Calculated properties

- AgCuI$_2$ (space group P2$_1$/m), free-standing 2D crystal, 2-layer stack: revPBE+D3(BJ) electron affinity (EA) 3.2 eV
- MoNbSe$_4$ (space group P$\bar{6}$m2), neutral Mo-on-Nb antisite, 24-atom supercell: rev-vdW-DF2 average nearest-neighbor outward relaxation at the defect site -0.038 Å, maximum host-atom displacement Δr$_{max}$ 0.062 Å
- MoP, thin film exposing the (10$\bar{1}$0) face, thickness of about 8 Å, with substitution of the outermost P by C: DFT-PBEsol WF 4.3 eV
- FH$_4$N (space group P6$_3$mc), (10$\bar{1}$0) surface plane, 11.3 Å thin film: MACE-MPA-0 (machine-learned potential) surface energy 0.3 J/m²
- N$_2$OTi$_2$ (space group Cc), (0 1 0) surface plane, 7.7 Å thin film: DFT-PBE surface energy 1.1 J/m²
- Al$_6$NbTa (space group Cmmm), neutral Nb-on-Ta antisite, -0.75% biaxial strain in the (010) plane ({001} in the parent tetragonal cell), 32-atom supercell, referenced to the pure elements: DFT-PBEsol formation energy -0.4 eV
- zinc-blende BP (space group F-43m), (110) surface, 8.0 Å film: DFT-PBE surface energy 2.0 J/m²
- TiBrCl (space group P4/nmm), (100) surface, 4.6 Å film: DFT-PBE E$_{vac}$ − E$_{VBM}$ 3.5 eV